Simulation summary

| compound | symmetry | case | method | result |
|---|---|---|---|---|
| Al1 B4 Ca1 | P6/mmm | - | r2SCAN meta-GGA | formation enthalpy -0.2 eV/atom |
| Cl5 Rb1 Zr1 | C2/m | compare: mixture | PBEsol against the same mixture | formation energy with respect to competing phases (PBEsol) 47 meV per atom |